First-principles data

Ag at the fcc Rh Σ9 (114)[1-10] symmetric tilt GB, 1 solute atom per 1.23 nm² | r2SCAN (remark: this method missed its lab check) | ΔE_seg for the most stable segregation site, bulk Rh substitutional reference (negative = attractive): -0.80 eV
zinc blende BAs, C_As-Si_B, charge 0, C3v symmetry, local vibrational mode: the 8th highest of 9, 2-fold degenerate, in a phonon gap | r2SCAN | proportion of the vibrational mode's kinetic energy localised on the carbon of the defect: 0.25 | proportion of the vibrational mode's kinetic energy localised on the silicon of the defect: 0.24 | largest single-atom fractional contribution to the mode kinetic energy among the 3 B neighbors 1.72 Å away from the C of the defect: 0.10 | squared amplitude of the normalized mass-weighted eigenvector on a B atom 1.72 Å from the defect C, 2nd largest of 3 such values: 0.10 | 3rd highest kinetic energy distribution (KED) fraction among the 3 boron atoms 1.72 Å from the defect's carbon: 0.10 | fraction of the mode's kinetic energy on an As atom 2.33 Å from the defect's Si (largest fraction among 3 such atoms): 0.03
cubic Y2O3 (Ia-3), Zr on Y's site next to a vacancy of O, charge 0, spin 1/2, on the Y site with 6 O at a mean 2.28 Å, about C1 symmetry, nucleus: Zr with 5 O at 2.08 to 2.32 Å, part of the defect and with the most spin | HSE06 (remark: the isotropic part is numerically unsure by about 3 MHz; the isotropic part lacks core polarization) | ⁹¹Zr isotropic hyperfine coupling constant: -23.3 MHz
reaction Hf(MeCp)2* → Hf(cyclo[C(CH2)CHCHCHCH])(MeCp)* + H* on Hf/N-terminated HfN(100) | harmonic transition-state theory on r²SCAN+rVV10//rev-vdW-DF2 (remark: the same calculation in rev-vdW-DF2 missed its lab check on barriers; an adsorbate's ring lies on the surface, and has nearly left its metal; the barrier may be too low, as DFT didn't follow the whole path) | common logarithm of the rate constant of the back reaction in s⁻¹ per site, at 300 °C and unit coverages: -4.3
bare MgO(100) surface, surface O atom (bonded to 4 Mg, and to Sn of the adsorbate; 0.4 Å above the adsorbate-free surface's top heavy atom) beside intact adsorbed Sn(NMe2)4, at a coverage of 0.71/nm² | r²SCAN+rVV10 | O-Mg bond length (min): 2.18 Å | longest O-Mg bond distance: 2.24 Å | O–Sn(ads) bond length: 2.25 Å
amorphous oxide of Ga and Zn in the atomic ratio 1:5, Zn atom (neighbours O at 1.96, 1.97 and 2.15 Å; H at 1.65 Å; nearest metal Zn at 2.80 Å; 1.65 Å from the defect) at an O vacancy holding one H (charge -1; as H on metal; the missing O was bonded to 4 Zn; nearest metals Zn at 1.6 Å, Zn at 1.8 Å, Zn at 2.1 Å, Zn at 2.3 Å and Zn at 3.1 Å) | r2SCAN (remark: not checked against measurements; a learned potential made the glass; it may ionize in a larger cell; metals trap two of the electrons, and in HSE06 such forms are almost never as stable as charge +1; without the cell's charged background, about 0.2 eV higher per unit of positive charge; with the core hole its sign may differ) | initial-state ΔBE(Zn 1s) vs. the Zn mean in the defect-free film: 0.64 eV | Zn 1s BE shift (initial state only, same atom, defective minus pristine): 0.50 eV
ferroelectric orthorhombic HfO2, Ta_Hf-Zr_Hf, charge -1, spin 1, about C1 symmetry, nucleus: Hf with 7 O at 2.05 to 2.23 Å, 3.42 Å from the atom with the most spin | r²SCAN on HSE06 geometries (remark: hardly checked against measurements for such a metal; the electron may be partly the host's own; the isotropic part lacks core polarization) | ¹⁷⁷Hf isotropic hyperfine parameter a_iso: 8.32 MHz | ¹⁷⁷Hf anisotropic hyperfine parameter b (A∥ = a + 2b): 0.25 MHz
SiO2 on Si(001), O atom (bonded to 2 Si at 1.61 to 1.62 Å with an angle of 132°; 4.5 Å from the defect's centre; 0.5 Å into the amorphous SiO2 from the interface) at In on Si's site with added H (charge 0; 3.2 Å into the Si from the interface) in a stack | PBEsol ΔSCF on HSE06 geometries (remark: atoms' shifts narrowly missed their lab check; one small model of the interface) | O 1s core-level shift (CLS) referenced to the same atom in the defect-free cell: 0.15 eV | initial-state contribution to the O 1s core-level shift relative to the same atom without the defect: 0.16 eV | ΔEB^final(O 1s), screening term only, vs. the same atom without the defect: -0.01 eV
zinc blende InSb, Bi_In center | HSE06 | Bi–Sb nearest-neighbour bond length for charge 0: 2.96 Å | displacement of Bi from the lattice site in charge state 0: 0.20 Å
inward diffusion of N at the Ni/Si-terminated NiSi(010) surface, axes b < a < c, the most weakly bound atom of an adsorbed layer of 10.4 N atoms/nm² (6 per cell), with the others left on the surface, from its most stable site up to 2.15 Å deep to that 2.15 to 4.3 Å deep | BEEF-vdW on rescaled rev-vdW-DF2 geometries (remark: not checked against measurements; a host atom moved far off its site; metastable, as a structure with a displaced host atom lies lower; a whole plane shifted sideways, so it may depend on the slab's size; not the effective barrier, as the route passes a lower minimum that would trap the atom) | ETS − EIS without zero-point energy: 1.65 eV
zinc-blende GaAs (F-43m), Ga on As's site next to N on As's site, charge -1, Cs symmetry, local vibrational mode: the 3rd highest of 3 | HSE06 at r²SCAN's lattice (remark: the cell may be too small) | ω_harm (64-site cell, 1 k-point): 439 1/cm
amorphous La2Si2O7, reaction La-O + HBr → La-Br + H-O of one molecule with one La-O bond, at one 2.46 Å bond picked as typical, with the attacked La bonded to 6 O, and the leaving O to 1 Si and 2 La at angles of 120° and 132° to the bond | r²SCAN on r²SCAN+rVV10 geometries (remark: the same calculation in r2SCAN+rVV10 missed its lab check on reaction energies; a learned potential made the glass; other bonds change too; the search is unsure in glasses with a metal; the molecule falls apart with no barrier; includes a lasting rearrangement of the glass) | ΔEr with respect to the isolated gas molecule and the empty glass host (exothermic if < 0): 0.47 eV
amorphous oxide of Ga and Zn in the atomic ratio 5:1, O atom (bonded to 2 Ga and 1 Zn at 1.81 to 1.98 Å), quenched sample no. 5, free of defects | r2SCAN (remark: such values missed their lab check; a learned potential made the glass) | C_Q(¹⁷O): 6.07 MHz | quadrupolar asymmetry: 0.02
Ga7AlAs8 (F-43m), Pb on Al's site, an ordered alloy | r²SCAN with HSE06 band edges (remark: such peaks were too low in GaN; this method missed its lab check on levels) | luminescence peak if a centre of charge 0 captures a hole radiatively: 1.18 eV
cubic Sc2O3, diffusion of the Zn_Sc-V_Sc complex, path: the lowest for long-range travel, charge -4 | r2SCAN (remark: the pair may not be bound; a rival form or path lies close; not checked against measurements) | activation energy for migration under hydrostatic strain, volume change -1.5%: 2.346 eV | activation energy for migration under hydrostatic strain, volume change +1.5%: 2.305 eV | Em at -2% biaxial (001) in-plane strain, most favourable orientation: 2.151 eV | Em at +2% biaxial (001) in-plane strain, most favourable orientation: 2.077 eV | migration energy at -1% strain under uniaxial stress along [110], most favorable orientation: 2.298 eV | migration energy at +1% strain under uniaxial stress along [110], most favorable orientation: 2.272 eV
bare bixbyite In2O3(111), recoil ejection of In from the surface, In bonded to 5 O atoms of the slab and 0.87 Å lower than the highest atom, initial velocity along the outward normal, 1.78 nm² supercell, T = 0 K | r²SCAN molecular dynamics (remark: not checked against measurements; it probably comes clear as an ion, and the cost of making it neutral is counted) | estimated kinetic energy remaining in the outward motion of In once free of the surface, given a recoil of 15.89 eV: 0.69 eV